Computed values

Formula & Symmetry & Case & Functional & Remark & Result \\
\hline
the aqueous cleavage of the Ge-Ge bond of Ge(OGeH3)3-GeH3 (a cluster model of germanium under its native oxide) by HF & - & 3 further explicit waters, etchant at 1 mol/L, associative path & LC-ωPBE-D3(BJ)/SMD//B3LYP-D4 & this method missed its lab check; the change with temperature is unreliable; ωB97M-V's barriers for Ge and SiGe are far above those from measured etch rates & decadic logarithm of the Eyring–Polanyi rate per bond in s⁻¹ at 80 °C with etchant at 1 mol dm⁻³ -14.0 \\
ordered Hf0.5Zr0.5O2 & Pc & Sc at the Hf position next to Y at the Zr position, polar orthorhombic phase, alternating Hf/Zr (001) layers, charge state 0 & DFT (r2SCAN) & such values missed their lab check & O 1s binding energy shift from the defect-free crystal in the initial-state approximation, for one atom 4.0 Å from the defect centre (lower value of 2 site types at this distance) -0.23 eV; initial-state O 1s core-level binding energy shift relative to the pristine crystal for an atom 4.0 Å from the defect center (higher value of 2 inequivalent site types at that distance) -0.09 eV; O 1s binding energy shift relative to defect-free bulk in the initial-state approximation (single atom 4.5 Å from the defect centre) 0.29 eV; O 1s binding energy shift relative to defect-free bulk in the initial-state approximation (single atom 4.9 Å from the defect centre) 0.32 eV \\
3C-SiC & F-43m & W on Si's site, charge +1, 1 unpaired electron, no free-carrier scattering, 1e20 defects/cm³ & r2SCAN + T-matrix and Boltzmann transport & this method missed its lab check on dopants that give free carriers; the defect's scattering is probably a little low; leaves out scattering by the defect's spin or reorientation; the force constants are rough & phonon thermal conductivity k_ph at room temperature for a Casimir length of 20 nm 28.4 W/mK; phonon thermal conductivity k_ph at room temperature for a Casimir length of 100 nm 57.4 W/mK; phonon thermal conductivity k_ph at room temperature for a Casimir length of 1000 nm 83.0 W/mK \\
bare monoclinic ZrO2(001) & - & ordered monolayer of C6H6O (R-OH → RO* + H*, R = phenyl, H* on a surface anion), 3.73 molecules per nm², 1 per cell & optB88-vdW on rev-vdW-DF2 geometries & this kind of calculation missed its lab check; such changes were mostly too negative; the surface may rebuild to a lower form & coating-induced vacuum level shift without band bending -0.74 eV \\
clean In0.5Ga0.5As(110) surface & - & C atom (bonded to H and 2 C; one of 3 alike) of intact adsorbed pyridine, surface coverage 0.69 nm⁻² & r2SCAN+rVV10 & the alloy is an ordered stand-in & C–H bond length 1.08 Å; shortest C–C bond length 1.38 Å; longest C–C bond length 1.39 Å; height relative to the topmost heavy atom of the surface before adsorption 3.0 Å \\
β-Si3N4(0001) termination carrying 6.0 NH2 + 6.0 NH per nm² & - & C atom (in C5H13O2Si; bonded to 3 H and O; 2.1 Å above the adsorbate-free surface's top heavy atom) of the adsorbed product of the step N-H* + Si(nPr)(OMe)3 → N-Si(nPr)(OMe)2* + MeOH, surface coverage 0.67 nm⁻² & r2SCAN ΔSCF on r2SCAN+rVV10 geometries & not checked against measurements; the product may have lower forms & core-level C 1s binding-energy shift (relative to C bonded to 3 H and O in gaseous Si(nPr)(OMe)3, a mean over 3 such atoms) -1.53 eV; initial-state part of the C 1s shift (relative to C bonded to 3 H and O in gaseous Si(nPr)(OMe)3, a mean over 3 such atoms) -0.47 eV; final-state (screening) part of the C 1s shift (relative to C bonded to 3 H and O in gaseous Si(nPr)(OMe)3, a mean over 3 such atoms) -1.06 eV \\
amorphous In-Ga-Zn oxide (In:Ga:Zn = 3:1:2) & - & In atom (bonded to 5 O; to 6 O without the defect; 2.63 Å from the defect) at an O vacancy (charge +2; the missing O was bonded to 2 In and 1 Zn; nearest metals Zn at 2.2 Å, In at 2.6 Å, In at 2.6 Å, Zn at 2.9 Å and In at 3.1 Å) & DFT (r2SCAN) & not checked against measurements; a learned potential made the glass; without the cell's charged background, about 0.2 eV higher per unit of positive charge; with the core hole its sign may differ & initial-state In 1s core-level shift (CLS) from the mean In binding energy in the defect-free film -0.15 eV; initial-state In 1s core-level shift (CLS) from the same atom's binding energy in the pristine structure 0.28 eV \\
amorphous In-Ga oxide (In:Ga = 1:2) & - & O atom (bonded to 1 In and 3 Ga at 1.89 to 2.45 Å), defect-free, quenched sample 7 & DFT (r2SCAN) & such values missed their lab check; a learned potential made the glass & C_Q(¹⁷O) 3.30 MHz; EFG asymmetry parameter η 0.74 \\